First-principles data

VW2N3 (space group Amm2), +2.25% shear strain between [010] and [100] by DFT-PBE → computed electronic band gap 0.00 eV
LuPtBi (space group P-43m) by DFT-PBE (remark: doubtful: it includes the strain energy of another functional's geometry) → energy relative to the ordered F-43m structure 210.6 meV per atom
ordered W0.25Mo0.75O3 (space group Pm) by HSEsol → computed electronic band gap 2.50 eV
TiO2 (titanium dioxide) (space group Fd-3m), -2.25% biaxial strain in the (110) plane, other dimensions held by DFT-PBEsol → E_strain 16.85 meV per atom, average in-plane stress (σ_xx + σ_yy)/2 (tensile > 0) -4.929 GPa
NaW2O6 (space group Fm-3m) by WC → N(E) within ~0.2 eV of E_F 0.146 states/eV per atom
KLaZr2O6 (space group Amm2) by DFT-PBE → mass density 5.223 g/cm^3, average nearest-neighbour interatomic distance 2.195 Å, unit-cell edge length a 8.380 Å, cell length b 5.855 Å, lattice parameter c 5.915 Å, ⟨d⟩ from the Zr site to its 6 NNs 2.101 Å
GaY2N3 (space group P3m1) by PET-OMAD-S (machine-learned potential) → lowest q = 0 optical phonon frequency ν_opt (minus sign if imaginary) 59.38 cm⁻¹
K4CdP2 (space group R-3m), +0.8% uniaxial strain along [11-20] by DFT-r2SCAN → effective mass of electrons 0.29 m0